Simulation summary

| formula | space group | functional | result |
|---|---|---|---|
| Y4PtPS2 | P2/m, monoclinic | r2SCAN meta-GGA | electric field gradient Vzz at P 0.73 ×10²¹ V/m²; quadrupole asymmetry parameter for phosphorus 0.62 |
| NaAgHg2Cl6 | C2/c, monoclinic | r2SCAN+rVV10 | electric field gradient Vzz at Na -0.42 ×10²¹ V/m²; quadrupole asymmetry parameter for sodium 0.70; unsigned quadrupole coupling constant (QCC) of Na 1.06 MHz; highest Na NQR frequency 0.574 MHz; electric field gradient Vzz at Ag 3.79 ×10²¹ V/m²; quadrupole asymmetry parameter for silver 0.47 |
| Mg30ZnCoO32 | P4/mmm | r2SCAN+U | electric field gradient Vzz at Zn 0.094 ×10²¹ V/m²; quadrupole asymmetry parameter for zinc 0.01; unsigned quadrupole coupling constant (QCC) of Zn 0.278 MHz; highest Zn NQR frequency 0.084 MHz; electric field gradient Vzz at Co 10.7 ×10²¹ V/m²; quadrupole asymmetry parameter for cobalt 0.03 |
| Rb(O2)3 | C2/c, monoclinic | r2SCAN meta-GGA | electric field gradient Vzz at Rb 0.61 ×10²¹ V/m²; quadrupole asymmetry parameter for rubidium 0.84; unsigned quadrupole coupling constant (QCC) of Rb 1.96 MHz; highest Rb NQR frequency 1.09 MHz |
| VCr4Ga | C2/m | r2SCAN meta-GGA | electric field gradient Vzz at V 3.77 ×10²¹ V/m²; quadrupole asymmetry parameter for vanadium 0.57; unsigned quadrupole coupling constant (QCC) of V 4.74 MHz; highest V NQR frequency 0.981 MHz; electric field gradient Vzz at Ga 3.50 ×10²¹ V/m²; quadrupole asymmetry parameter for gallium 0.57 |
| MnGa2Br2Cl6 | C2/m, monoclinic | r2SCAN+U+rVV10 | electric field gradient Vzz at Mn -1.38 ×10²¹ V/m²; quadrupole asymmetry parameter for manganese 0.54; unsigned quadrupole coupling constant (QCC) of Mn 11.0 MHz; highest Mn NQR frequency 3.15 MHz; electric field gradient Vzz at Ga -4.92 ×10²¹ V/m²; quadrupole asymmetry parameter for gallium 0.40 |
| NaAgMoO4 | Pnma, orthorhombic | r2SCAN meta-GGA | electric field gradient Vzz at Na 1.08 ×10²¹ V/m²; quadrupole asymmetry parameter for sodium 0.58; unsigned quadrupole coupling constant (QCC) of Na 2.71 MHz; highest Na NQR frequency 1.43 MHz; electric field gradient Vzz at Ag 10.0 ×10²¹ V/m²; quadrupole asymmetry parameter for silver 0.59 |
| Y3BiRu4O14 | R-3m, rhombohedral | r2SCAN meta-GGA | electric field gradient Vzz at Y -12.8 ×10²¹ V/m²; quadrupole asymmetry parameter for yttrium 0.06; electric field gradient Vzz at Bi -10.7 ×10²¹ V/m²; quadrupole asymmetry parameter for bismuth 0.55; unsigned quadrupole coupling constant (QCC) of Bi 109 MHz; highest Bi NQR frequency 17.7 MHz |
| AgAl5Se8 | C2, monoclinic | r2SCAN meta-GGA | electric field gradient Vzz at Ag -1.49 ×10²¹ V/m²; quadrupole asymmetry parameter for silver 0.68 |
| Sc3NiCu2 | Cmmm, orthorhombic | r2SCAN meta-GGA | electric field gradient Vzz at Ni -0.84 ×10²¹ V/m²; quadrupole asymmetry parameter for nickel 0.55; unsigned quadrupole coupling constant (QCC) of Ni 3.30 MHz; highest Ni NQR frequency 1.73 MHz; electric field gradient Vzz at Cu 0.18 ×10²¹ V/m²; quadrupole asymmetry parameter for copper 0.68 |
| Ni4Pd2Pt | Cmmm, orthorhombic | r2SCAN meta-GGA | electric field gradient Vzz at Pd -0.97 ×10²¹ V/m²; quadrupole asymmetry parameter for palladium 0.18; unsigned quadrupole coupling constant (QCC) of Pd 15.5 MHz; highest Pd NQR frequency 4.62 MHz |
| hexagonal BaVSe3 | P6_3/mmc, hexagonal | r2SCAN meta-GGA | electric field gradient Vzz at Ba 5.39 ×10²¹ V/m²; quadrupole asymmetry parameter for barium 0.00; unsigned quadrupole coupling constant (QCC) of Ba 30.7 MHz; highest Ba NQR frequency 15.4 MHz; electric field gradient Vzz at V 0.38 ×10²¹ V/m²; quadrupole asymmetry parameter for vanadium 0.00 |
| Hf2Mn5B4 | Fmmm, orthorhombic | r2SCAN meta-GGA | electric field gradient Vzz at Hf -5.43 ×10²¹ V/m²; quadrupole asymmetry parameter for hafnium 0.39; unsigned quadrupole coupling constant (QCC) of Hf 443 MHz; highest Hf NQR frequency 93.4 MHz; electric field gradient Vzz at B 1.31 ×10²¹ V/m²; quadrupole asymmetry parameter for boron 0.96 |
| Ti2N | R-3m | r2SCAN meta-GGA | electric field gradient Vzz at Ti -0.60 ×10²¹ V/m²; quadrupole asymmetry parameter for titanium 0.00; unsigned quadrupole coupling constant (QCC) of Ti 3.56 MHz; highest Ti NQR frequency 0.762 MHz; electric field gradient Vzz at N 0.56 ×10²¹ V/m²; quadrupole asymmetry parameter for nitrogen 0.00 |
| La3Co13B2 | P6/mmm, hexagonal | r2SCAN meta-GGA | electric field gradient Vzz at B -0.33 ×10²¹ V/m²; quadrupole asymmetry parameter for boron 0.00; unsigned quadrupole coupling constant (QCC) of B 0.321 MHz; highest B NQR frequency 0.160 MHz |
| SrTiSi2O7 | Cmcm | r2SCAN meta-GGA | electric field gradient Vzz at Sr -4.43 ×10²¹ V/m²; quadrupole asymmetry parameter for strontium 0.00; unsigned quadrupole coupling constant (QCC) of Sr 32.7 MHz; highest Sr NQR frequency 5.45 MHz; electric field gradient Vzz at Ti -1.38 ×10²¹ V/m²; quadrupole asymmetry parameter for titanium 0.35 |
| Pd3BiP | Pnma | r2SCAN meta-GGA | electric field gradient Vzz at Bi 18.5 ×10²¹ V/m²; quadrupole asymmetry parameter for bismuth 0.62; unsigned quadrupole coupling constant (QCC) of Bi 189 MHz; highest Bi NQR frequency 30.4 MHz; electric field gradient Vzz at P -1.88 ×10²¹ V/m²; quadrupole asymmetry parameter for phosphorus 0.58 |
| NdRh3C | Pm-3m | r2SCAN meta-GGA | electric field gradient Vzz at Nd 0.00 ×10²¹ V/m²; electric field gradient Vzz at Rh -0.26 ×10²¹ V/m²; quadrupole asymmetry parameter for rhodium 0.00; electric field gradient Vzz at C 0.00 ×10²¹ V/m² |
| Cs2CdBr2F2 | I4/mmm, tetragonal | r2SCAN+rVV10 | electric field gradient Vzz at Br 22.3 ×10²¹ V/m²; quadrupole asymmetry parameter for bromine 0.00; unsigned quadrupole coupling constant (QCC) of Br 167 MHz; highest Br NQR frequency 83.3 MHz; electric field gradient Vzz at F 8.03 ×10²¹ V/m²; quadrupole asymmetry parameter for fluorine 0.15 |
| Sr2Pt3CuGe4 | P-4m2 | r2SCAN meta-GGA | electric field gradient Vzz at Sr 1.65 ×10²¹ V/m²; quadrupole asymmetry parameter for strontium 0.75; unsigned quadrupole coupling constant (QCC) of Sr 12.2 MHz; highest Sr NQR frequency 1.93 MHz; electric field gradient Vzz at Cu 1.22 ×10²¹ V/m²; quadrupole asymmetry parameter for copper 0.00 |
| Ag3GaAl3 | P6_3/m, hexagonal | r2SCAN meta-GGA | electric field gradient Vzz at Al 0.84 ×10²¹ V/m²; quadrupole asymmetry parameter for aluminum 0.31; unsigned quadrupole coupling constant (QCC) of Al 2.97 MHz; highest Al NQR frequency 0.875 MHz |
| CaYCuSeS2 | Cmcm | r2SCAN meta-GGA | electric field gradient Vzz at Ca -1.60 ×10²¹ V/m²; quadrupole asymmetry parameter for calcium 0.57; unsigned quadrupole coupling constant (QCC) of Ca 1.58 MHz; highest Ca NQR frequency 0.327 MHz; electric field gradient Vzz at Y 3.63 ×10²¹ V/m²; quadrupole asymmetry parameter for yttrium 0.30 |
| Zn2SnSiAs4 | I-4, tetragonal | r2SCAN meta-GGA | electric field gradient Vzz at Sn -0.87 ×10²¹ V/m²; quadrupole asymmetry parameter for tin 0.00; electric field gradient Vzz at Si 0.21 ×10²¹ V/m²; quadrupole asymmetry parameter for silicon 0.00; electric field gradient Vzz at As -15.0 ×10²¹ V/m²; quadrupole asymmetry parameter for arsenic 0.75 |
| CePu2O4 | Fd-3m, cubic | r2SCAN+U | electric field gradient Vzz at O -0.44 ×10²¹ V/m²; quadrupole asymmetry parameter for oxygen 0.31; unsigned quadrupole coupling constant (QCC) of O 0.271 MHz; highest O NQR frequency 0.080 MHz |